Simulation summary

Crystal & Symmetry & Case & Method & Remark & Result \\
\hline
Y$_2$Co$_2$Cu & Immm, orthorhombic & - & r²SCAN & - & fractional change in magnetic moment per fractional change in volume 1.44; bulk modulus (K) 90.6 GPa \\
NH$_4$Cl & P6$_3$mc, hexagonal & - & r2SCAN+rVV10 & - & electron band mass 0.57 m_0 \\
Np$_4$PuS$_{10}$ & I4/m, tetragonal & - & r2SCAN shifted to the HSE06 gap & - & static refractive index n(0) 2.98; high-frequency relative permittivity 8.89; RI at 589 nm 3.49; long-wavelength birefringence 0.008; optical anisotropy Δn (589 nm) 0.103; direct optical absorption onset E$_{onset}$ at 1 μm⁻¹ 1.77 eV \\
Zr2(PO4)2(SeO4) & Cc & - & r²SCAN & - & number of electrons in occupied 4d states per Zr atom 1.7; barycentre of the filled part of the Zr 4d band referenced to the valence band edge E$_v$ -3.97 eV; number of electrons in occupied 3p states per P atom 1.0; barycentre of the filled part of the P 3p band referenced to the valence band edge E$_v$ -4.88 eV; number of electrons in occupied 4p states per Se atom 1.3; barycentre of the filled part of the Se 4p band referenced to the valence band edge E$_v$ -6.50 eV \\
CaMg8Al4 & I4/mmm & - & r²SCAN & - & g(E$_F$) 0.40 per eV per atom \\
Pd$_4$Au$_3$Ge & I4/mmm, tetragonal & - & r²SCAN & - & shear modulus μ 24.9 GPa; Young's modulus 71.1 GPa; Poisson ratio 0.43; calculated density 14.2 g/cc; bulk modulus (K) 163 GPa; universal anisotropy factor A$_U$ 4.1 \\
Rb5SbO5 & C2 & - & r2SCAN shifted to the HSE06 gap & - & static refractive index n(0) 1.72; high-frequency relative permittivity 2.96; RI at 589 nm 1.76; long-wavelength birefringence 0.086; optical anisotropy Δn (589 nm) 0.106; constringence 22 \\
Na$_6$MnF$_8$ & Fm$\bar{3}$m, cubic & - & r2SCAN+U shifted to the HSE06 gap & - & direct optical absorption onset E$_{onset}$ at 10 μm⁻¹ 8.64 eV; coefficient of direct absorption for 589 nm light 0.00 per μm; ideal solar conversion efficiency of a 0.5 micron thick PV cell without phonon-assisted absorption 0.0 % \\
pseudo-hollandite TlCr$_5$Se$_8$ & - & - & r²SCAN & - & electron density-of-states effective mass 1.7 m_0; effective density of states for electrons at T = 300 K 5.6e+19 cm^-3; energy of the next same-spin conduction band above the lowest conduction band 0.04 eV; energy separation to the opposite-spin conduction band minimum 0.62 eV; effective mass of a hole (m*$_h$) 1.5 m_0; valence-band density-of-states effective mass 1.7 m_0 \\
La$_4$SbTe$_2$S & P2/m, monoclinic & - & r2SCAN+rVV10 & - & g(E$_F$) 0.49 per eV per atom \\
Ni$_3$AuSb$_8$ & R$\bar{3}$, rhombohedral & - & r²SCAN & metallic, and in good metals electrons carry most of the heat & bulk/shear modulus ratio 1.83; longitudinal speed of sound 4.32 km/s; shear wave velocity 2.43 km/s; Debye-averaged speed of sound 2.70 km/s; Debye temperature (Θ$_D$) 289 K; κ$_L$,min 0.66 W/m·K \\
CrN$_6$H$_{18}$I$_7$ & C2/m, monoclinic & - & r2SCAN+U+rVV10 & - & number of electrons in occupied 5p states per I atom 5.3; barycentre of the filled part of the I 5p band referenced to the valence band edge E$_v$ -1.47 eV \\
YPt3Ga6 & P21/m & - & r²SCAN & - & density of states at the Fermi energy including spin-orbit interaction 0.33 per eV per atom \\
BaMo$_6$Te$_3$S$_3$ & P$\bar{6}$, hexagonal & - & r2SCAN+rVV10 & - & volume 24.8 A^3/atom \\
Cr$_2$NiPd$_6$ & Fmmm, orthorhombic & - & r²SCAN & - & net magnetization 0.00 μ_B/atom \\
ScTaSn & P4/nmm & 119Sn Mössbauer spectrum & r²SCAN & - & Sn isomer shift δ (vs. CaSnO$_3$ or SnO$_2$) 1.66 mm/s; quadrupolar splitting for Sn 0.31 mm/s; principal EFG component V$_{zz}$ at the Sn site -3.78 ×10²¹ V/m²; η$_Q$(Sn) 0.00 \\